[r²SCAN+rVV10, with independent particles] rock salt titanium carbide (No. 225): film k at 193 nm = 2.26, 193 nm refractive index (RI) of the film = 1.61
[r²SCAN, with independent particles] Tm2Cr2C3 (No. 12): film k at 193 nm = 1.80, 193 nm refractive index (RI) of the film = 1.80